Computed values

Si(111) terminated with one F per outermost Si atom, etch step F2(g) → F (on a further Si) + F (on its neighbour Si and a further Si), with the surface's Si-Si parted (the first reaction of F2 near the Si-Si back bond of (*Si)3SiF), 1.15 nm² cell
functional: HSE06-D3(BJ)//r2SCAN+rVV10
remark: not checked against measurements
pre-reaction adsorption energy, negative for a bound state: -0.04 eV
reaction energy referenced to the separated reactants: -5.32 eV

2×1-reconstructed Si(001), otherwise H-terminated, reaction Ge2H6(g) → Ge2H5* + H* (dissociative adsorption; Ge2H5 goes to the Ge atom and H to the Si atom) at the two atoms of one dimer (bare Si and bare Ge), 2.36 nm² cell
functional: ωB97M-V//r2SCAN+rVV10
remark: not checked against measurements
adsorption energy prior to reaction, negative for binding: -0.65 eV
energy of reaction, from isolated reactants to product: -2.60 eV

α-cristobalite SiO2(101) with 4.9 single silanols per nm², etch step (*NH)3SiF + H(g) → (*NH)2SiF• + *NH2 (H• breaking the Si-N back bond, from the N side; NH in place of three of the site's O neighbours), 1.63 nm² cell
functional: HSE06-D3(BJ)//r2SCAN+rVV10 with a CCSD(T) cluster correction
remark: not checked against measurements
pre-reaction adsorption energy, negative for a bound state: 0.04 eV
reaction energy referenced to the separated reactants: 0.50 eV